DFT results

interstitial O near the a-HfO2/a-Al2O3 interface, charge-dependent bonding (+2: 1 Hf + 2 O, -2: 3 Hf), 4.4 Å within a-HfO2 from interface 2 by DFT-HSE06 (remark: one site in one model; a metastable level; the glass itself may hold the carrier; not converged with the cell's size; this method missed its lab check) → ε(-1/-2) − E_VBM, a-HfO2 0.64 eV, trap depth below the conduction band of amorphous HfO2, -1/-2 transition 4.92 eV, ε(-1/-2) − E_VBM, a-Al2O3 0.38 eV, trap depth below the conduction band of amorphous Al2O3, -1/-2 transition 5.06 eV
V_O with added S near the a-HfO2/a-SiO2 interface, within non-crystalline HfO2, 0.3 Å from interface no. 1 by DFT-HSE06 (remark: one site in one model; a metastable level; includes a wider rearrangement of the stack; an unsure charge correction; this method missed its lab check) → ε(+3/+2) − E_VBM, a-HfO2 1.22 eV
O_i close to the Ge(001)–HfO2 boundary, 5.9 Å into the amorphous HfO2 from interface 1, the upper (001) face of Ge against HfO2, bonded to 3 Hf + 1 O at charge 0, bonded to 3 Hf at charge -2 by DFT-HSE06 (remark: one site in one model; one charge is only metastable; includes a wider rearrangement of the stack; the defect moves or rebonds away from this site; its depth differs with its charge; this method missed its lab check) → ε(-1/-2) − E_VBM, a-HfO2 1.03 eV, trap depth below the conduction band of amorphous HfO2, -1/-2 transition 4.53 eV